Simulation summary

DFT (r2SCAN) run on tetragonal ScAg₂Si₂ (space group I4/mmm, no. 139) finished: lightness in the CIE L*a*b* color space = 77, color coordinate a* = -1, CIELAB b* (+ yellow, − blue) = 5, CIELAB chroma C* = 5
DFT (r2SCAN) run on orthorhombic VMo₂B₂ (space group Cmmm, no. 65) finished: lightness in the CIE L*a*b* color space = 77, color coordinate a* = 3, CIELAB b* (+ yellow, − blue) = 1, CIELAB chroma C* = 3
DFT (r2SCAN) run on tetragonal Ti₈Zn (space group I4/mmm, no. 139) finished: lightness in the CIE L*a*b* color space = 79, color coordinate a* = 0.00, CIELAB b* (+ yellow, − blue) = 4, CIELAB chroma C* = 4
DFT (r2SCAN) run on trigonal NbVGaC (space group P3̄m1, no. 164) finished: lightness in the CIE L*a*b* color space = 76, color coordinate a* = -1, CIELAB b* (+ yellow, − blue) = 0.00, CIELAB chroma C* = 1